Formula & Symmetry & Case & experiment & Functional & Remark & Surface energy σ [J/m²] \\
\hline
tetragonal ScInN₂(110) surface & P4/mmm & 6.9 Å thick film & - & r²SCAN+SOC & doubtful: it includes the strain energy of another functional's geometry & 1.17 \\
Ca2N & R-3m & (11-20) surface, 5.3 Å film & - & r2SCAN meta-GGA & doubtful: it includes the strain energy of another functional's geometry & 1.01 \\
CaCo2P2 & I4/mmm & (100) surface, 7.6 Å film & - & DFT (PBEsol) & - & 1.54 \\
orthorhombic GaAl₂As₃(001) surface & Immm & 11.2 Å thick film & - & SevenNet-0 (machine-learned potential) & - & 0.38 \\
cubic LiF(110) surface & Fm-3m & 10.1 Å thick film & LiF (Fm-3m): surface energy = 0.34 J/m² (single crystal, solid-vapour) & SevenNet-l3i5 (machine-learned potential) & - & 0.75 \\
NiAs-type NiBi(11-20) surface & P6₃/mmc & 6.2 Å thick film & - & MACE-MPA-0 (machine-learned potential) & - & 0.82 \\
WFe2Al & Fm-3m & (110) surface, 8.3 Å film & - & DFT (PBE) & not the ground state & 2.42 \\
tetragonal BaFe₂As₂(101) surface & I4/mmm & 11.4 Å thick film & - & DFT (PBE) & doubtful & 1.17 \\
ZnHgSSe & P3m1 & (11-20) surface, 4.1 Å film & - & PBE+D3(BJ) & doubtful: it includes the strain energy of another functional's geometry & 0.33 \\
rhombohedral InAlO₃(11-20) surface & R3m & 11.5 Å thick film & - & MACE-MPA-0 (machine-learned potential) & - & 1.10 \\
body-centered cubic Sr(311) surface & - & 5.1 Å thick film & - & AM05 & doubtful: it includes the strain energy of another functional's geometry & 0.64 \\
Ruddlesden–Popper Cs₂CdCl₄(100) surface & - & 8.1 Å thick film & - & DFT (PBE) & - & 0.15 \\
tetragonal In₃AsP₂(110) surface & P4mm & 8.5 Å thick film & - & DFT (PBE) & - & 0.31 \\
rhombohedral InAlSbBi(11-20) surface & R3m & 9.2 Å thick film & - & SevenNet-0 (machine-learned potential) & - & 0.35 \\
rhombohedral Al₂PAs(11-20) surface & R3m & 9.9 Å thick film & - & PBE+D3 & doubtful: it includes the strain energy of another functional's geometry & 0.96 \\
α-NaFeO2-type KBiS₂(10-10) surface & - & 4.8 Å thick film & - & PET-OMat-S (machine-learned potential) & - & 0.34 \\
cubic Cs₂SnI₆(111) surface & Fm-3m & 13.9 Å thick film & - & PBE+D3 & doubtful: it includes the strain energy of another functional's geometry & 0.15 \\
orthorhombic Ta₃N₅(001) surface & - & 10.2 Å thick film & - & optB88-vdW & doubtful: it includes the strain energy of another functional's geometry & 1.88 \\
hexagonal CdS(10-10) surface & - & 10.9 Å thick film & - & PBE+D3 & doubtful: it includes the strain energy of another functional's geometry & 0.50 \\
A-type Lu₂O₃(0001) surface & - & 17.3 Å thick film & - & DFT (PBE) & - & 0.74 \\
Na2CoGaO4 & C2/m & (010) surface, 4.4 Å film & - & SevenNet-l3i5 (machine-learned potential) & - & 0.84 \\
C54 TiGe₂(001) surface & Fddd & 8.8 Å thick film & - & DFT-LDA & doubtful: it includes the strain energy of another functional's geometry & 1.93 \\
rock-salt PbSe(110) surface & - & 13.1 Å thick film & - & DFT (PBE) & - & 0.28 \\
orthorhombic HfWO₄(010) surface & Cmmm & 13.9 Å thick film & - & r²SCAN+rVV10 & doubtful: it includes the strain energy of another functional's geometry & 1.20 \\
HfZr2S6 & P-3m1 & (10-10) surface, 8.1 Å film & - & PET-MAD-S 1.6 (machine-learned potential) & - & 0.20 \\
α-cristobalite SiO2 & P41212 & (100) surface, 12.7 Å film & SiO2 (amorphous): mean surface energy = 0.27 J/m² (surface enthalpy) & BLYP & doubtful: it includes the strain energy of another functional's geometry & 1.85 \\
MnP-type NiSi(100) surface & Pnma & 7.6 Å thick film & - & DFT-LDA & doubtful: it includes the strain energy of another functional's geometry & 2.65 \\
orthorhombic FeTe₂(110) surface & - & 11.9 Å thick film & - & DFT (PBEsol) & doubtful & 1.08 \\
GeSi2N4 & P21/m & (010) surface, 5.9 Å film & - & revPBE+D3 & doubtful: it includes the strain energy of another functional's geometry & 2.61 \\
thortveitite (Sc2Si2O7) & C2/m & (110) surface, 15.2 Å film & - & DFT (PBEsol) & - & 0.96 \\
delafossite AgInO2 & R-3m & (10-10) surface, 3.9 Å film & - & SevenNet-l3i5 (machine-learned potential) & - & 1.14 \\
tetragonal CuPN₂(110) surface & I-42d & 9.3 Å thick film & - & PBE+D3(BJ) & doubtful: it includes the strain energy of another functional's geometry & 1.94 \\